Calculated properties

We ran r²SCAN with spin–orbit coupling on BaCa2F8 (C2/m) and found that its magnitude of the valence-band spin splitting is 0.00 meV, its spin-splitting parameter α of the valence band is 0.00 eV Å, its conduction-band spin splitting is 0.00 meV and its CB spin-splitting coefficient α is 0.00 eV Å.
We ran r²SCAN with spin–orbit coupling on Rb2HfTeS2 (Cmcm) and found that its magnitude of the valence-band spin splitting is 0.00 meV, its spin-splitting parameter α of the valence band is 0.00 eV Å, its conduction-band spin splitting is 0.00 meV and its CB spin-splitting coefficient α is 0.00 eV Å.
When ordered Cd0.25Zn0.75O (P3m1) is calculated with r²SCAN with spin–orbit coupling, the magnitude of the valence-band spin splitting is 0.00 meV and the conduction-band spin splitting is 0.00 meV.
We ran r²SCAN with spin–orbit coupling on Pb2ZnTeO6 (C2/m) and found that its magnitude of the valence-band spin splitting is 0.00 meV, its spin-splitting parameter α of the valence band is 0.00 eV Å, its conduction-band spin splitting is 0.00 meV and its CB spin-splitting coefficient α is 0.00 eV Å.
When K2BiScSe4 (P2/m) is calculated with r²SCAN with spin–orbit coupling, the magnitude of the valence-band spin splitting is 0.00 meV, the spin-splitting parameter α of the valence band is 0.00 eV Å, the conduction-band spin splitting is 0.00 meV and the CB spin-splitting coefficient α is 0.00 eV Å.
When Ag6SeSF2 (P1) is calculated with r²SCAN with spin–orbit coupling, the magnitude of the valence-band spin splitting is 32 meV, the conduction-band spin splitting is 0.00 meV and the CB spin-splitting coefficient α is 0.17 eV Å.
We ran r²SCAN with spin–orbit coupling on Ba4TeSe3 (I4/mmm) and found that its magnitude of the valence-band spin splitting is 0.00 meV, its spin-splitting parameter α of the valence band is 0.00 eV Å, its conduction-band spin splitting is 0.00 meV and its CB spin-splitting coefficient α is 0.00 eV Å.
We ran r²SCAN with spin–orbit coupling on SrBe3O4 (P-62c) and found that its magnitude of the valence-band spin splitting is 0.00 meV and its conduction-band spin splitting is 0.00 meV.
When Fr2LaAgBr6 (Fm-3m) is calculated with r²SCAN with spin–orbit coupling, the magnitude of the valence-band spin splitting is 0.00 meV, the spin-splitting parameter α of the valence band is 0.00 eV Å, the conduction-band spin splitting is 0.00 meV and the CB spin-splitting coefficient α is 0.00 eV Å.
We ran r²SCAN with spin–orbit coupling on SnBr4·5H2O (C2/c) and found that its magnitude of the valence-band spin splitting is 0.00 meV, its spin-splitting parameter α of the valence band is 0.00 eV Å, its conduction-band spin splitting is 0.00 meV and its CB spin-splitting coefficient α is 0.00 eV Å.
We ran r²SCAN with spin–orbit coupling on CaHF (F-43m) and found that its magnitude of the valence-band spin splitting is 0.00 meV and its conduction-band spin splitting is 0.00 meV.
When SrMgSF2 (P4mm) is calculated with r²SCAN with spin–orbit coupling, the magnitude of the valence-band spin splitting is 0.00 meV and the conduction-band spin splitting is 0.00 meV.
We ran r²SCAN with spin–orbit coupling on C11H19NO5 (P2_1) and found that its magnitude of the valence-band spin splitting is 0.00 meV and its conduction-band spin splitting is 0.00 meV.
When K2TlSc3F12 (R-3m) is calculated with r²SCAN with spin–orbit coupling, the magnitude of the valence-band spin splitting is 0.00 meV, the spin-splitting parameter α of the valence band is 0.00 eV Å, the conduction-band spin splitting is 0.00 meV and the CB spin-splitting coefficient α is 0.00 eV Å.
When SiPF (P3m1) is calculated with r²SCAN with spin–orbit coupling, the magnitude of the valence-band spin splitting is 8 meV and the conduction-band spin splitting is 0.00 meV.
When C14H11BrO2S (P21) is calculated with r²SCAN with spin–orbit coupling, the magnitude of the valence-band spin splitting is 0.00 meV and the conduction-band spin splitting is 0.00 meV.